When B2 NiMn (Pm-3m) (at 10 GPa) is calculated with DFT (PBEsol), the electronic density of states near the Fermi level (within about 0.2 eV) is 0.805 states/eV per atom, the ⟨v_F⟩ is 3.461 10⁵ m/s, the spin polarisation in the vicinity of the Fermi level is -58.51 %, the maximum local spin moment is 3.357 Bohr magnetons, the orientationally averaged unscreened plasma frequency is 5.774 eV and the direction-averaged resistivity scaling figure of merit (ρ_0λ) is 7.202 10⁻¹⁶ Ω m². When Au₂In₃Sb (#160) (ε_biax = -2.25% in the (0001) plane, all other strains zero) is calculated with DFT (PBE), the electronic density of states near the Fermi level (within about 0.2 eV) is 0.385 states/eV per atom and the average in-plane normal stress (+ tensile, − compressive) is -3.217 GPa. When Ti₃Co₃Ge₂Si (#189) (ε_biax = +1% in the (0001) plane, all other strains zero) is calculated with DFT (PBE) (remark: doubtful: the average over energy may be far from the value at the Fermi level itself, and can even change the other way), the electronic density of states near the Fermi level (within about 0.2 eV) is 0.868 states/eV per atom. We ran DFT-LDA on Ni₂AlAs (#26) and found that its electronic density of states near the Fermi level (within about 0.2 eV) is 0.381 states/eV per atom. When NiAs-type AlAs (P63/mmc) is calculated with PW91, the electronic density of states near the Fermi level (within about 0.2 eV) is 0.210 states/eV per atom and the ⟨v_F⟩ is 6.438 10⁵ m/s. We ran DFT (PBEsol) on a 2D form of TaMoS₄ and found that its electronic density of states near the Fermi level (within about 0.2 eV) is 0.441 states/eV per atom. We ran revTPSS on SnPbZrNbO₆ (#99) (5 GPa) (remark: doubtful) and found that its electronic density of states near the Fermi level (within about 0.2 eV) is 0.163 states/eV per atom. When CuCd (Pm-3m) (+1.5% biaxial strain in the (001) plane) is calculated with optB88-vdW, the electronic density of states near the Fermi level (within about 0.2 eV) is 0.265 states/eV per atom, the ⟨v_F⟩ is 14.21 10⁵ m/s and the average in-plane normal stress (+ tensile, − compressive) is 0.398 GPa. When GaAl2 (P-3m1) (+4.5% shear strain between [1-100] and [0001]) is calculated with MS2, the electronic density of states near the Fermi level (within about 0.2 eV) is 0.379 states/eV per atom. When MnFeAs (#189) (+1.5% isotropic strain within the (101̄0) plane) is calculated with DFT (PBE) (remark: doubtful), the electronic density of states near the Fermi level (within about 0.2 eV) is 0.470 states/eV per atom and the spin polarisation in the vicinity of the Fermi level is -23.69 %. We ran revPBE on ZrNiSi₂ (#123) and found that its electronic density of states near the Fermi level (within about 0.2 eV) is 0.481 states/eV per atom and its ⟨v_F⟩ is 4.717 10⁵ m/s. When Ba₂BiNbO₆ (#123) is calculated with DFT (PBE), the electronic density of states near the Fermi level (within about 0.2 eV) is 0.122 states/eV per atom.